Computed values

## Cs2Ag2I3Cl3 (#42)
LDA results
remark: doubtful: the gap is so narrow that the bands may be inverted
electron band mass: 0.25 m_0

## lead monoselenide, two-dimensional (2D) nanosheet
revTPSS results
electron band mass: 0.13 m_0

## Hf2ZrS2Se4 (#8)
rev-vdW-DF2 results
remark: doubtful
electron band mass: 0.43 m_0

## calcium magnesium disilicate (#148)
PBEsol results
electron band mass: 0.54 m_0

## 1T-HfS2 (P-3m1), sheet, 5 layers
LDA results
electron band mass: 0.43 m_0

## indium(II) telluride (#187)
r2SCAN+D3(BJ) results
electron band mass: 0.10 m_0
observed: InTe (tetragonal, I4/mcm): electron mass = 0.09 m_e

## Sr4Hf2ZrSnO12 (#10)
PBEsol results
electron band mass: 0.52 m_0

## In2GeSiO7 (Cm)
PBEsol results
electron band mass: 0.29 m_0

## CaCdF4 (calcium cadmium fluoride) (#59)
PBE results
electron band mass: 0.57 m_0

## cadmium metastannate (#12)
PBE results
electron band mass: 0.17 m_0

## Mg2Cd2CaZnO6 (#8)
r2SCAN results
electron band mass: 0.29 m_0

## Mg2InGa3O8 (R-3m)
PBEsol results
electron band mass: 0.27 m_0

## MgCdZn2Se3S (Cm)
LDA results
electron band mass: 0.11 m_0

## Pb2ZrTiO6 (P4mm)
PBE results
remark: doubtful
electron band mass: 1.08 m_0

## Ge3Si3N8 (#166)
revPBE results
electron band mass: 0.34 m_0

## SnPtS3Se (#6), two-dimensional (2D) nanosheet, 2 ML
LDA results
electron band mass: 0.75 m_0

## β-gallium monosulfide, two-dimensional (2D) nanosheet, 1-layer
LDA results
remark: doubtful
electron band mass: 0.50 m_0

## La4HfTi3O14 (lanthanum hafnium titanium oxide) (#166)
PBE results
remark: doubtful
electron band mass: 1.12 m_0

## Bi2Sb2Se3Te3 (#8), two-dimensional (2D) nanosheet, 2 ML
PBE+D3(BJ) results
electron band mass: 0.11 m_0

## Na3LiNb4O12 (sodium lithium niobium oxide) (#5)
PBEsol results
electron band mass: 3.36 m_0

## LHO pyrochlore
revPBE results
remark: doubtful
electron band mass: 2.91 m_0

## SnGe2SeTe2 (P3m1)
PBE results
electron band mass: 0.29 m_0

## LaVN2F2 (Imma)
PBEsol results
electron band mass: 1.74 m_0

## beta-indium(II) selenide, two-dimensional (2D) nanosheet, 2 ML
PBEsol+D3 results
electron band mass: 0.15 m_0